First-principles data

In2NSc6 (space group Fm-3m, No. 225) | HSE06 | computed electronic band gap 0.00 eV